First-principles data

r2SCAN meta-GGA run on a-Hf-Nb-Ta-O (cation ratio Hf:Nb:Ta = 63:25:12) (remark: a learned potential made the glass) finished: static dielectric constant = 19.9